compound & system & functional & remark & net spin moment at charge +1 [μB] \\
\hline
rhombohedral perovskite lanthanum aluminate & defect pair of substitutional strontium on the lanthanum site and substitutional calcium on the lanthanum site & HSE & the host may rearrange around Ca_La–Sr_La(+1); a lower state of Ca_La–Sr_La(+1) may be missing & 1 \\